compound & functional & remark & result \\
\hline
Pt(111)/CdF$_2$(110) & r2SCAN+rVV10 with HSE06 band edges & - & φ$_{Bn}$ 1.77 eV \\
TiPt$_8$ on top of GaAs(110) & r2SCAN with HSE06 band edges & this method failed its lab check & φ$_{Bn}$ 0.56 eV; φ$_{Bp}$ 0.66 eV \\
F-43m AlP(110) on Ia-3 Gd2O3(110) & r2SCAN+rVV10 & - & ideal work of separation (W$_{sep}$) 2.12 J/m^2; shortest interfacial contact distance 1.78 angstrom; interface dipole potential 3.24 eV \\
Fm-3m K$_2$O(111)/Cmc2$_1$ Ag$_5$SbS$_4$(010) heterointerface & r2SCAN+rVV10 with HSE06 band edges & - & valence-band edge of K$_2$O above that of Ag$_5$SbS$_4$ 0.83 eV; conduction-band edge of K$_2$O above that of Ag$_5$SbS$_4$ 2.57 eV \\
HfPt gate on amorphous SiO$_2$ & r2SCAN with HSE06 band edges & a learned potential made the glass; doubtful & φ$_{Bp}$ 5.23 eV \\
monolayer α-In2Se3 (octahedral In down) on 1T-TaS2 & r2SCAN+rVV10 & - & unrelaxed interfacial cleavage energy 0.261 J/m^2; interfacial separation d$_{int}$ 3.298 angstrom; contact work function 5.198 eV; change in vacuum level upon adsorption of the 2D material -1.138 eV \\
amorphous Dy$_{0.6}$Ga$_{0.4}$O$_{1.5}$ on 4H-SiC & r2SCAN with hybrid band edges & a learned potential made the glass; this method failed a lab check: barrier for electrons; 4f levels left out & CBO (barrier for electrons) -0.268 eV \\
I4/mcm Nb$_5$Si$_3$(110)/F-43m InP(110) & r2SCAN+rVV10 & - & shortest interfacial contact distance 2.49 angstrom; interface dipole potential -0.78 eV \\
Fm-3m LaTe(100)/P-43m Cu$_3$NbS$_4$(110) stack & r2SCAN+rVV10 with HSE06 band edges & this method failed a lab check: a barrier's change between two metals on one substrate & φ$_{Bn}$ 0.58 eV; φ$_{Bp}$ 2.00 eV \\
amorphous Si$_{0.8}$Ga$_{0.2}$O$_{1.9}$ on 4H-SiC & dielectric-dependent PBE0 & a learned potential made the glass & calculated insulator bandgap E$_g$ 8.220 eV \\
amorphous Nd$_2$O$_3$ on single-layer MoTe$_2$ & r2SCAN with hybrid band edges & a learned potential made the glass; this method failed its lab check; 4f levels left out & CBO (barrier for electrons) 2.948 eV; VBO (barrier for holes) 0.632 eV \\
I-42d CuInS2(110) on P-4m2 AlInP2(112) [zincblende (110)], fit 2 & r2SCAN+rVV10 with HSE06 band edges & not checked against measurements & valence-band edge of CuInS$_2$ above that of AlInP$_2$ 0.11 eV; conduction-band edge of CuInS$_2$ above that of AlInP$_2$ -0.89 eV \\
YSi on top of AlN(000-1) & r2SCAN with HSE06 band edges & this method failed its lab check & φ$_{Bn}$ 2.68 eV; φ$_{Bp}$ 2.93 eV \\
In0.3125Ga0.6875P/Ge on In0.3125Ga0.6875P(110) & HSE06 + spin-orbit coupling & - & valence-band edge of In$_{0.3125}$Ga$_{0.6875}$P above that of Ge -1.104 eV; calculated energy gap of In$_{0.3125}$Ga$_{0.6875}$P 2.149 eV; calculated energy gap of Ge 0.617 eV \\
PbTi0.25Sn0.75O3/LaInO3 heterojunction on a (001) PbTi0.25Sn0.75O3 substrate & a dielectric-dependent hybrid + spin-orbit coupling & this method failed a lab check: barrier for electrons & conduction-band edge of LaInO3 above that of PbTi0.25Sn0.75O3 1.139 eV \\
R-3m Ti$_5$Al$_2$C$_3$(0001)/Pnma TcP$_3$(100) & r2SCAN+rVV10 & - & shortest interfacial contact distance 2.46 angstrom; interface dipole potential -0.15 eV \\